DFT results

Compound & Case & Theory & Remark & Forward barrier from the local minimum just before the transition state [eV] & Reverse barrier from the local minimum just after the transition state [eV] \\
\hline
breakup of surface-bound CHCC into adsorbed CH and C2 fragments on the (010) face of ScSi & - & non-spin-polarized r²SCAN+rVV10//rev-vdW-DF2 & the same calculation in rev-vdW-DF2 missed its lab check; these minima needn't be the lowest & 1.050 & 1.045 \\
reaction Hacac* → acac* + H* on CoSi2(110) & Hacac: acetylacetone (enol), acac: acetylacetonate & non-spin-polarized r²SCAN+rVV10//rev-vdW-DF2 & the same calculation in rev-vdW-DF2 missed its lab check; these minima needn't be the lowest & 0.446 & 1.023 \\
surface reaction CH$_{2}$NH$_{2}$(a) → CH$_{2}$NH(a) + H(a) over Ni$_{2}$Al$_{3}$(10$\bar{1}$1) & - & non-spin-polarized r²SCAN+rVV10//rev-vdW-DF2 & the same calculation in rev-vdW-DF2 missed its lab check; these minima needn't be the lowest & 1.204 & 0.825 \\
the reaction CH3C(C)CH* → CH3CC* + CH* on θ-CuAl2(101) & - & non-spin-polarized r²SCAN+rVV10//rev-vdW-DF2 & the same calculation in rev-vdW-DF2 missed its lab check; these minima needn't be the lowest & 1.141 & 0.335 \\
reaction CH3CH2CH2* → CH3CH2CH* + H* on D023-ZrAl3(110) & - & non-spin-polarized r²SCAN+rVV10//rev-vdW-DF2 & the same calculation in rev-vdW-DF2 missed its lab check; these minima needn't be the lowest & 1.274 & 1.328 \\
reaction Al(Me-amd)I* → AlI* + Me-amd* on NiAl(100) & Me-amd: N,N'-dimethylacetamidinate & non-spin-polarized r²SCAN+rVV10//rev-vdW-DF2 & the same calculation in rev-vdW-DF2 missed its lab check; these minima needn't be the lowest & 0.040 & 1.152 \\
surface reaction Al(C$_{2}$H$_{5}$)$_{2}$F(a) → Al(C$_{2}$H$_{5}$)$_{2}$(a) + F(a) over RuAl(110) & - & non-spin-polarized r²SCAN+rVV10//rev-vdW-DF2 & the same calculation in rev-vdW-DF2 missed its lab check; these minima needn't be the lowest & 0.437 & 0.033 \\
reaction Ti(CH3CH(CH3)OH)(NH)* → Ti(NH)* + CH3CH(CH3)OH* on TiN(100) & - & non-spin-polarized r²SCAN+rVV10//rev-vdW-DF2 & the same calculation in rev-vdW-DF2 missed its lab check; these minima needn't be the lowest & 0.822 & 0.258 \\